DFT results

We ran r²SCAN on CaPt2SnSb (P21/m) and found that its states at Fermi level with spin-orbit coupling is 0.39 per eV per atom.